Computed values

* monoclinic O2Zr (P21/c, monoclinic), As_O center, O site with 4 Zr ligands, mean bond length 2.21 Å, net spin moment 0 μB when the charge is +5 and 1 μB when it is +4, metastable geometry at charge +5: HSE06 hybrid DFT (remark: it has rearranged away from the named sites; one charge is never the lowest (negative U); an unsure charge correction; such energies were too low in their lab check) vertical emission energy for radiative electron capture at charge state +5 0.83 eV, vertical absorption energy for exciting an electron from the defect at charge +4 to the conduction band 5.12 eV
* InGaZnO4 (P2/m), N on O's site next to Sn on Ga's site, with its cations ordered, on the O site with 2 Ga + 2 Zn neighbours at a mean 2.03 Å, net spin 1 μB at charge +3 and 0 μB at charge +2: DD-r2SCAN (remark: one charge is never the lowest (negative U); the pair isn't bound at some charges; such values missed their lab check) vertical emission energy for radiative electron capture at charge state +3 1.37 eV, Franck-Condon photoionization energy for hole release from charge +3 2.71 eV
* cubic CdTe, Ge_Cd center, M_tot = 0 μ_B at q = +2, M_tot = 1 μ_B at q = +1: DD-r2SCAN (remark: such values missed their lab check) vertical emission energy for radiative electron capture at charge state +2 0.80 eV, vertical absorption energy for exciting an electron from the defect at charge +1 to the conduction band 1.58 eV, vertical emission energy for recombination of a valence band hole with the defect in charge state +1 0.22 eV, Franck-Condon photoionization energy for hole release from charge +2 1.00 eV
* diamond cubic Si (Fd-3m), Se on Si's site next to interstitial Ni, net spin 0 μB at charge +2 and 1 μB at charge +1: HSE06 hybrid DFT (remark: such energies were too low in their lab check) vertical emission energy for radiative electron capture at charge state +2 0.61 eV, vertical absorption energy for exciting an electron from the defect at charge +1 to the conduction band 0.72 eV, vertical emission energy for recombination of a valence band hole with the defect in charge state +1 0.42 eV, Franck-Condon photoionization energy for hole release from charge +2 0.53 eV